DFT results

Crystal & Method & Hirshfeld atomic charge of titanium in product 1 [e] & Length of the newly formed Cl–H bond in the second product [Å] & BO_Mayer(Cl–H) of the new bond in product 2 & Cl Hirshfeld charge (product 2) [e] \\
\hline
gas-phase abstraction Ti(CH3)2Cp2 + Cl → Ti(CH2)(CH3)Cp2 + HCl & ωB97X-D3(BJ) & 0.31 & 1.28 & 0.99 & -0.13 \\